formula	space group	functional	Debye characteristic temperature from elastic data [K]
MgIn2SiO6	R3	DFT-PBEsol	586.2
Ta5Pd	Cmmm	DFT-PBEsol	271.6
CsYIn2Br6	R3	HISS	69.25
Hf2ZnCu	P4/mmm	DFT-PBEsol	223.2
ordered AlAs0.5Sb0.5	C222	PET-OMat-S (machine-learned potential)	325.3
MgRuIrGe	F-43m	DFT-PBEsol	396.8
SrPbWMoO8	I-4	DFT-PBEsol	286.6
B3PAsSb	Imm2	PET-OMat-S (machine-learned potential)	617.0
K2SrLa3Ca6	I4mm	DFT-PBEsol	158.8
TiZnGa	P-6m2	DFT-PBEsol	477.1
lanthanum tantalate	P2/c	DFT-r2SCAN	398.7
RbCu3Se2	P-3m1	DFT-PBEsol	168.8
Ta2NiSi2	Immm	DFT-PBEsol	479.7
V5Ru	Cmmm	DFT-PBEsol	445.6
aluminum tantalate	P2/c	DFT-PBEsol	578.9
Cs2AuH5	I4mm	DFT-PBEsol	127.6
Sr2Ag	Pnnm	DFT-PBEsol	134.8
MgHgZn2Te4	P3m1	DFT-PBEsol	178.9
HfTiNiSi3	Amm2	DFT-PBEsol	394.9
Y2La2ON3	Pm	DFT-PBEsol	482.5
Sc3InAl2N6	P-3m1	DFT-r2SCAN	782.8
Ga4NP2Sb	P-4m2	HSE03	390.8
Pd4Au	Immm	DFT-PBEsol	254.4
InAlB2Sb4	Pmm2	PET-OMat-S (machine-learned potential)	269.8
NaFe2IO6	R3	DFT-PBEsol	328.2
YSc4InN6	P3m1	DFT-PBEsol	711.1
KICl	Cm	DFT-HSE06	96.26
B7N4P3	I-4m2	GFN1-xTB (tight binding)	1304
LaNi4Zn	Cmmm	DFT-PBEsol	360.7
NaInSnF6	P312	HISS	179.2
CuCNTe	P63mc	DFT-PBEsol	224.0
Zr2Pt	Immm	PET-OMat-S (machine-learned potential)	266.6